Calculated properties

DFT (r2SCAN) predicts that Al6PtSi2 (#189) has an optical reflectivity R at 450 nm of 70 %, an optical reflectivity R at 550 nm of 68 %, an optical reflectivity R at 633 nm of 63 % and an optical reflectivity R at 650 nm of 62 %. DFT (r2SCAN) predicts that In2MgP2Pt7 (#139) has a L* (CIELAB colour) of 83, a CIELAB red-green coordinate a* of 1, a yellowness (b*) of 2 and a C* value in CIELAB color space of 2. DFT (r2SCAN) gives Al5CaCu2 (#71) a formation enthalpy of -0.32 eV atom⁻¹. r2SCAN+U gives Zn2Mn3O8 (P63mc) a depth of the other spin channel's band edge below the valence band maximum of 0.16 eV and an opposite-spin CBM relative to the overall CBM of 0.75 eV. r2SCAN+U gives NaNi(SO4)F·2H2O (#11) an electron effective mass along a direction 7° from the reciprocal axis c* of 23 m_0. DFT (r2SCAN) gives As4HfNi2Pt2Zr2 (#6) a principal EFG component Vzz at the Hf site of 10.6 ×10²¹ V/m², a Hf quadrupolar asymmetry parameter ηQ of 0.85, a size of the Hf NMR quadrupolar coupling CQ of 864 MHz and a highest ν_NQR(Hf) of 171 MHz. r2SCAN+rVV10 predicts that Bi2Ga2Sn (#139) has an imaginary part of the interband dielectric function at 0.5 eV of 105, an imaginary part of the interband dielectric function at 0.75 eV of 89, an imaginary part of the interband dielectric function at 1 eV of 65, an imaginary part of the interband dielectric function at 1.25 eV of 62, an imaginary part of the interband dielectric function at 1.5 eV of 67 and an imaginary part of the interband dielectric function at 2 eV of 27. DFT (r2SCAN) gives Au3Pd2Sn8 (#10) an elastic shear modulus of 21.2 GPa, a Young's modulus E of 58.2 GPa, a Poisson ratio of 0.37, a theoretical density of 9.44 g/cm3, a bulk modulus under hydrostatic loading of 74.7 GPa and an AU of 2.6. hybrid DFT (HSE06) gives Li10Se4S (R-3m) a calculated Eg of 3.82 eV. DFT (r2SCAN) predicts that LaMgIn6 (P4/mmm) has a number of electrons in occupied 5d states per La atom of 2.4, a DOS-weighted average of E − EF over occupied La 5d states of -2.03 eV, a number of electrons in occupied 4f states per La atom of 0.1, a DOS-weighted average of E − EF over occupied La 4f states of -1.22 eV, a number of electrons in occupied 5s states per In atom of 1.2 and a DOS-weighted average of E − EF over occupied In 5s states of -4.99 eV. DFT (r2SCAN) gives LiGdNiPb (F-43m) a Gd-projected spin moment magnitude from a calculation with spin-orbit coupling of 7.08 μ_B. r2SCAN+rVV10 gives Cl2CsK (#166) a formation energy relative to the convex hull of 31 meV atom⁻¹, an E_coh of 3.36 eV atom⁻¹ and a theoretical density of 2.84 g/cm3. hybrid DFT (HSE06) gives Ba2Cu3O5 (#65) a calculated minimum direct band gap of 2.97 eV. r2SCAN+rVV10 predicts that Br4K3Tl (#139) has an average net Bader charge per K atom of 0.84 e, an average net Bader charge per Tl atom of 0.65 e and an average net Bader charge per Br atom of -0.79 e. r2SCAN+rVV10 gives NaTl2YCl6 (P21/c) an average QTAIM atomic volume of Na of 8.8 Å^3, an average QTAIM atomic volume of Tl of 31.4 Å^3, an average QTAIM atomic volume of Y of 13.7 Å^3 and an average QTAIM atomic volume of Cl of 32.4 Å^3. DFT (r2SCAN) gives Mo2Si6Ti (#21) a plasma frequency of 2.09 eV, a square root of the mean-square Fermi velocity of 2.58 ×10⁵ m/s, a resistivity–mean free path product (ρλ) of 33.9 ×10⁻¹⁶ Ω m², a plasma frequency along the direction where it is lowest of 1.73 eV, a maximum plasma frequency of 2.48 eV and an electrical resistivity times electron mean free path (ρ·λ) for transport along the best axis of 28.6 ×10⁻¹⁶ Ω m².